{"formula": "FeCr2Se4", "sg": "C2/m", "xc": "HSE", "largest on-site spin moment [μB]": 3.570, "experiment": "ordered moment 3.4 μB (monoclinic, for Fe, neutron diffraction)"}
{"formula": "AlCu₃Ti₂", "sg": "Cmmm", "case": "(100) slab, d_slab = 8.3 Å", "xc": "GGA-PBEsol", "average nearest-neighbor distance [Å]": 2.540, "slab thickness between the outermost nuclei [Å]": 6.555, "shortest interatomic distance [Å]": 2.492}
{"formula": "ClCuO₂Sr₂", "sg": "R-3m", "case": "chlorine-site sulfur (SCl), substituted fraction x = 1/4", "xc": "r²SCAN", "cell length a [Å]": 4.005, "unit-cell parameter c [Å]": 27.55, "average bond length at the dopant site (6 nearest neighbors) [Å]": 3.037, "volume change per atom [%]": -0.027}
{"formula": "Pb₂SSeSnTe", "sg": "Cmcm", "xc": "HSE", "mean atomic volume [Å^3/atom]": 30.1}
{"formula": "Au₅Ba₂Ga", "sg": "I4mm", "case": "(100) slab, d_slab = 9.8 Å", "xc": "r²SCAN", "average nearest-neighbor distance [Å]": 2.753, "slab thickness between the outermost nuclei [Å]": 9.615, "shortest interatomic distance [Å]": 2.501}
{"formula": "Rh2CoAl", "sg": "Fm-3m", "xc": "GGA-PBEsol", "lowest ω_opt(Γ) (< 0 if imaginary) [cm⁻¹]": 196.6}
{"formula": "Mg3Sc9O2", "sg": "P-3m1", "case": "Zn substituting for Mg (site 1 of 2), 1 in 6", "xc": "r2SCAN+rVV10", "density of states N(E) averaged over approximately E_F ± 0.4 eV [states/eV per atom]": 0.848}
{"formula": "BNi₆Y₂", "case": "(111)-cut slab, about 9 Å thick, orientation given in the ordered crystal's axes, with erbium in place of the outermost yttrium", "xc": "GGA-PBEsol", "average nearest-neighbor distance [Å]": 2.145, "geometric thickness (center to center of the outermost atoms) [Å]": 7.323, "distance from a substituted site to the nearest host atom in the film [Å]": 2.780}
{"formula": "GeNi₃Pd₂RuSi₂", "sg": "Amm2", "xc": "r²SCAN", "ΔE_f [eV per atom]": -0.46}
{"formula": "CGe₂Si₁₃", "sg": "Cm", "case": "silicon-site arsenic (AsSi) (site 13 of 13), substituted fraction x = 1/39", "xc": "r²SCAN", "ΔE_sub [eV]": 0.16}
{"formula": "LaVN2", "sg": "P3121", "case": "(10-10) surface, 11.2 Å film", "xc": "r²SCAN", "density of states N(E) averaged over approximately E_F ± 0.2 eV [states/eV per atom]": 0.341, "spin polarization around the Fermi energy [%]": 55.44, "largest on-site spin moment [μB]": 1.296}
{"formula": "Rh₄SiSnZn₂", "sg": "P4/mmm", "case": "tin-site antimony (SbSn), substituted fraction x = 1/4", "xc": "r2SCAN+D3(BJ)", "ΔE_sub [eV]": 0.50}